crystal & space group & system & method & remark & result \\
\hline
diamond cubic Si & Fd-3m & Ga on Si's site next to S on Si's site, charge 0, spin 1/2, about C3v symmetry, nucleus: Ga with 3 Si at 2.38 Å and 1 S at 2.59 Å, part of the defect, 4.0 Å from the atom with the most spin & r2SCAN on HSE06 geometries & probably depends on the cell's size & Voronoi atomic spin population ρ 0.021 electrons \\
Au & Fm-3m & K migration by the vacancy mechanism, on Au's site, paired with a vacancy of Au & r2SCAN meta-GGA & this method missed its lab check on differences between solutes & Q with thermal equilibrium vacancies 0.51 eV; activation energy for diffusion with a frozen-in vacancy concentration 0.08 eV \\